Simulation summary

With HSE, we obtain for Al2O3/Al0.25Ga0.75N(0001) interface with a nearby nitrogen vacancy (6.1 Å inside Al0.25Ga0.75N from its N-polar (000-1) interface with Al2O3 (interface 2), bonded to 1 Al and 3 Ga) (remark: one site in one model) a shortest distance across the vacancy, Ga-Ga (charge state 0) of 2.95 Å and a largest Hirshfeld spin of one atom, on Ga (charge state 0) of 0.20 μB.